Simulation summary

r2SCAN+rVV10 gives the (10-10) Cu5 Mg1 surface (#155) (3.9 Å film) a calculated E_gap of 0.0 eV.